Computed values

Q: What does PET-OMat-S (machine-learned potential) give for K5CuSe3 (space group P-62m) (+0.75% biaxial strain in the (0001) plane)?
A: The volume is 36.9 Å3/atom.